First-principles data

| Compound | System | Functional | Remark | Result |
|---|---|---|---|---|
| *CH₃ → *CH₂ + *H over Ru(0001) | - | optB88-vdW//rev-vdW-DF2 | not checked against measurements | reaction energy with each species adsorbed separately -0.13 eV |
| α-cristobalite SiO2(101) with 4.9 single silanols per nm² | reaction O-SiMe3* + OH → O-SiMe2(OH)* + Me (ligand's substitution by a radical; following O-H* + SiMe3(NMe2) → O-SiMe3* + HNMe2; the grafted Si is bonded to one O of the surface), 1.63 nm² cell | RPBE//r2SCAN+rVV10 | not checked against measurements; other bonds change too | energy of the separated products relative to the separated reactants -1.68 eV; reaction energy ΔE, separated reactants → adsorbed products (before desorption) -1.68 eV; energy required to desorb the gaseous product 0.00 eV |
| the reaction cyclo[CCHCHCH(O)CHCH]* → cyclo[CCCHCH(O)CHCH]* + H* on Mo(110) | - | rev-vdW-DF2 | not checked against measurements | reaction energy with each species adsorbed separately -0.58 eV |
| bare Rh(111) | etch step Cl2(g) → 2 Cl (each on 3 Rh) (Cl2 breaking its Cl-Cl bond), 0.99 nm² cell | r2SCAN+rVV10 | not checked against measurements; r2SCAN+rVV10's magnetism here may be an artefact | product energy with respect to the separated reactants -4.82 eV |
| the reaction NH* → H* + N* on Ir(111) precovered with 5.8 NH per nm² | 1.03 nm² cell | rev-vdW-DF2 | not checked against measurements | reaction energy with each species adsorbed separately 0.00 eV |
| W (110), bare | reaction Hf(NO3)4 → HfN4O12* (with its ring open) at a full inhibitor layer of butanethiol (bound by BuSH → C4H9* + S* + ½ H2; 2.7 per nm²), less one molecule per cell,, 1.48 nm² surface unit cell | r2SCAN+rVV10 | not checked against measurements | final-state energy with products adsorbed, relative to reactants at infinite separation -5.97 eV |
| β-Si₃N₄(0001) without adsorbates | reaction HfCl3* → HfCl2* + Cl* (further dissociation; following HfCl4 → HfCl3* + Cl*; the grafted Hf is bonded to three N of the surface), surface cell area 1.50 nm² | ωB97M-V//r2SCAN+rVV10 | not checked against measurements | energy of reaction 0.45 eV |
| SiH₂I₂* → SiH₂I* + I* on Si-precovered Ni/Si-terminated NiSi(111) (2.6 Si/nm²) | 1.16 nm² surface supercell | RPBE//rev-vdW-DF2 | not checked against measurements | reaction energy with each species adsorbed separately -0.97 eV |
| Al(CH₃)₃(ads) + TiI₄(ads) → Al(CH₃)₃I(ads) + TiI₃(ads) on Al-terminated γ-TiAl(110) | - | RPBE//rev-vdW-DF2 | this method puts whole depositions too far uphill; may include the slab's own magnetism; an adsorbed state has a lower form, perhaps behind a barrier | reaction energy with each species adsorbed separately -1.01 eV |